First-principles data

compound & space group & case & functional & computed bandgap [eV] \\
\hline
ZrNbPd₁₂Sb₂ & I4/mmm & +0.8% [100] uniaxial strain & PBEsol & 0.0 \\
SrCu₂O₃ & Pmmn & pressure: 5 GPa & PBEsol+DMFT & 1.2 \\
CrZn & P4/nmm & on the lattice of CrAl & HSE06 & 0.0 \\
Al₃NO₇ & R3m & - & evGW@r2SCAN & 7.1 \\